Simulation summary

Task: estimate the PET-OMat-S (machine-learned potential) result for a neutral N vacancy in ZrTi3N in Pm-3m (35-atom cell, from the pure elements).
Answer: E_f 3.9 eV

Task: estimate the r²SCAN result for a (100)-oriented surface of Cd2HgTe3 in Imm2, No. 44 (film thickness 9.2 Å).
Answer: surface energy γ 0.2 J/m²

Q: What does r²SCAN give for the (110) surface of LaInOSe2 in Aem2 (5.3 Å film)?
A: The theoretical energy band gap is 2.3 eV.

Q: What does r²SCAN+rVV10 give for a neutral missing Rh atom (VRh) in RuRh4 in C2/m, No. 12 (Rh-rich case, periodic cell with 30 atoms)?
A: The E_f is 2.2 eV.

Task: estimate the HSE06 result for SnGe2Si2 in C2/m.
Answer: mean atomic volume 24 A^3/atom

Q: What does HSE03 give for In on the Ta site (InTa) in rock-salt tantalum carbide (1 of 27 replaced)?
A: The N(E) within ~0.4 eV of EF is 0.241 states/eV per atom.

Q: What does rev-vdW-DF2 give for MgW4Ir5 in P4/mmm, No. 123?
A: The theoretical energy band gap is 0.0 eV.

Task: estimate the PET-OMAD-S (machine-learned potential) result for BaCu4As2 in R-3m, No. 166.
Answer: E_form -0.3 eV per atom

Task: estimate the rev-vdW-DF2 result for a (100)-oriented surface of Ti2Zn5Si in Pbam, No. 55 (film thickness 8.2 Å).
Answer: workfunction 3.6 eV

Task: estimate the r²SCAN result for a neutral missing Cu atom (VCu) in Rh3CuAl2 in P4/mmm, No. 123 (pure-element reservoirs, 24-atom supercell).
Answer: E_f 1.5 eV

Q: What does HSE06 give for SnGe2Si7 in Imm2, No. 44?
A: The theoretical max. energy gap near EF is 0.676 eV and the theoretical gap between the highest occupied and lowest unoccupied levels is 0.676 eV.

Q: What does r²SCAN give for a neutral missing Al atom (VAl) (site 2 of 5) in In3Al5PAs7 in Pm, No. 6 (pure-element reservoirs, 32-atom supercell)?
A: The E_f is 4.3 eV.